Simulation summary

At the r2SCAN+rVV10 level, the reaction [C8H17O3P]H* + MoO2Cl2 → [C8H17O3P]MoO2Cl* + HCl at a full inhibitor layer of octylphosphonic acid (bound by OctPO3H2 + NH2* → PC8H18O3* + NH3; 4.3 per nm²), less one molecule per cell, on amorphous Si3N4 with 4.3 NH2 and 4.3 NH per 100 Å² of surface (1.16 nm² of surface per supercell) (remark: not checked against measurements; an unconfirmed saddle; its edge-sharing tetrahedra may be unusually reactive; one patch of a glass that a learned potential made; the reference layer relaxed to a lower form; the slab has a lower form) shows a transition-state energy (relative to the separated reactants) of -0.05 eV and an activation barrier (from the adsorbed state) of 0.50 eV.

According to transition-state theory on rev-vdW-DF2//r2SCAN+rVV10, H2O adsorbed on a full inhibitor layer of ethanol (bound by EtOH + OH* → C2H5O* + H2O; 4.7 per nm²) on amorphous Ta2O5 with 4.7 OH/nm² (1.27 nm² of surface per supercell) (remark: r2SCAN+rVV10 missed its lab check on layers' densities and losses; one patch of a glass that a learned potential made; the slab has a lower form) has a Arrhenius activation energy of molecular desorption (250 °C) of 0.49 eV, a log10 of the rate constant of molecular desorption in s⁻¹ (150 °C) of 10.6, a log10 of the rate constant of molecular desorption in s⁻¹ (250 °C) of 11.7, a log10 of the rate constant of molecular desorption in s⁻¹ (350 °C) of 12.4 and a log10 of the rate constant of molecular desorption in s⁻¹ (450 °C) of 12.9.

According to transition-state theory on rev-vdW-DF2//r2SCAN+rVV10, the reaction [C4H7O2]* + Hf(NMe2)4 → NMe2* + [C4H7O2]Hf(NMe2)3* (Hf(NMe2)4 = tetrakis(dimethylamido)hafnium) at a full inhibitor layer of butanoic acid (bound by nPrCOOH + OH* → C4H7O2* + H2O; 5.0 per nm²) on amorphous HfO2 with 6.7 OH/nm² (surface cell area 1.19 nm², p = 10 Pa) (remark: not checked against measurements; from a constrained structure, not a true saddle; one patch of a glass that a learned potential made; the final products' energy is unknown; with estimated vibrations) has a log10 of the net rate per site in s⁻¹, ignoring competing reactions (150 °C) of -44.4, a log10 of the net rate per site in s⁻¹, ignoring competing reactions (250 °C) of -37.4 and a log10 of the net rate per site in s⁻¹, ignoring competing reactions (350 °C) of -32.6.

According to rev-vdW-DF2//r2SCAN+rVV10, the reaction [C4H9S]* + Y(MeCp)3 → MeCp* + [C4H9S]Y(MeCp)2 (Y(MeCp)3 = tris(methylcyclopentadienyl)yttrium) at a full inhibitor layer of butanethiol (bound by BuSH → C4H9S* + ½ H2; 5.6 per nm²) on bare TiN(100) slab (1.78 nm² of surface per supercell) (remark: not checked against measurements; an inhibitor lifts off the surface, over an unknown barrier; from a constrained structure, not a true saddle; its electronic state is in doubt; the reference layer relaxed to a lower form) has an activation barrier (from the adsorbed state) of 5.32 eV.

According to transition-state theory on optB88-vdW//r2SCAN+rVV10, bis(cyclopentadienyl)dimethylhafnium adsorbed on a full inhibitor layer of aniline (bound by aniline → C6H6N* + ½ H2; 5.4 per nm²) on clean Cu(111) surface (surface cell area 1.48 nm², p = 10 Pa) (remark: not checked against measurements; with estimated vibrations) has a log10 of the equilibrium fractional coverage by the intact molecule, ignoring reactions (250 °C) of -8.5.

According to transition-state theory on r2SCAN+rVV10, the reaction [C5H14NSi]* + NiCp2 → C5H5* + [C5H14NSi]Ni(C5H5)* (NiCp2 = bis(cyclopentadienyl)nickel) at a full inhibitor layer of (dimethylamino)trimethylsilane (bound by SiMe3(NMe2) → SiC5H14N* + ½ H2; 1.9 per nm²) on bare Ru(0001) (1.57 nm² cell, gas at 10 Pa) (remark: not checked against measurements; from a constrained structure, not a true saddle; with estimated vibrations) has a log10 of the prefactor of the reaction from the adsorbed state in s⁻¹ (250 °C) of 10.2 and a log10 of the rate constant of the reaction from the adsorbed state in s⁻¹ (250 °C) of -19.2.

At the transition-state theory on rev-vdW-DF2//r2SCAN+rVV10 level, the reaction O-H* + Mo(MeCp)(CO)2(NO) → O-Mo(CO)2(NO)* + MeCpH (Mo(MeCp)(CO)2(NO) = dicarbonyl(methylcyclopentadienyl)(nitrosyl)molybdenum) at a full inhibitor layer of (dimethylamino)trimethylsilane (bound by SiMe3(NMe2) + H* → SiC3H9* + C2H7N; 2.8 per nm²), less one molecule per cell, on amorphous SiO2 with 4.1 OH/nm² (surface cell area 1.45 nm², p = 10 Pa) (remark: not checked against measurements; from a constrained structure, not a true saddle; includes a rearrangement of the surface; one patch of a glass that a learned potential made; the slab has a lower form; with estimated vibrations) shows a log10 of the net rate per site in s⁻¹, ignoring competing reactions (150 °C) of -10.3, a log10 of the net rate per site in s⁻¹, ignoring competing reactions (250 °C) of -8.6 and a log10 of the net rate per site in s⁻¹, ignoring competing reactions (350 °C) of -7.4.

According to r2SCAN+rVV10, the reaction MoO2Cl2 → MoOCl2* + O* at a full inhibitor layer of pyridine (bound by pyridine → C5H4N* + ½ H2; 4.6 per nm²) on clean Mo(110) surface (1.54 nm² of surface per supercell) (remark: not checked against measurements; other bonds change too; the inhibitors move aside, over an unknown barrier) has a reaction energy (from the separated reactants to the adsorbed products) of -3.25 eV.

At the r2SCAN+rVV10 level, the reaction Hf(MeCp)2Me2 → Hf(MeCp)2Me* + Me* (Hf(MeCp)2Me2 = dimethylbis(methylcyclopentadienyl)hafnium) on bare C54 TiSi2(001) surface (1.57 nm² of surface per supercell) (remark: this method missed its lab check on barriers; includes a rearrangement of the surface; the saddle may be that of another motion; the slab has a lower form) shows an activation barrier (from the adsorbed state) of 0.57 eV.

According to r2SCAN+rVV10, the reaction CH3S* + H2 → MeSH + H* at a full inhibitor layer of methanethiol (bound by MeSH → CH3S* + ½ H2; 8.1 per nm²) on clean W(110) surface (1.48 nm² of surface per supercell) (remark: this method missed its lab check on layers' densities and losses) has a reaction energy (from the separated reactants to the adsorbed products) of 0.50 eV, a reaction energy (from the separated reactants to the separated products) of 0.77 eV and a desorption energy of the gaseous product of 0.27 eV.

At the HSE06-D3(BJ)//r2SCAN+rVV10 level, the reaction Si-H* + SnCl4 → Si-SnCl3* + HCl on Si(100)-(2×1):H with one H per dimer atom (1.18 nm² of surface per supercell) (remark: not checked against measurements) shows a reaction energy (from the separated reactants to the adsorbed products) of -0.89 eV and a desorption energy of the gaseous product of 0.27 eV.

At the ωB97M-V//r2SCAN+rVV10 level, the reaction Ru(acac)(CO)2* + H2 → RuH(CO)2* + Hacac on amorphous Al2O3 with 7.2 OH per nm², carrying the product of O-H* + Ru(acac)2(CO)2 → O-Ru(acac)(CO)2* + Hacac (2.22 nm² of surface per supercell) (remark: not checked against measurements; one patch of a glass that a learned potential made; the slab has a lower form) shows an activation barrier (from the adsorbed state) of 1.13 eV, a transition-state energy (relative to the separated reactants) of 0.23 eV, a reaction energy (from the separated reactants to the adsorbed products) of -0.69 eV, a reaction energy (from the separated reactants to the separated products) of 0.41 eV, a reaction energy (from the separated reactants to the separated products, with the surface annealed) of 0.18 eV and a desorption energy of the gaseous product of 1.10 eV.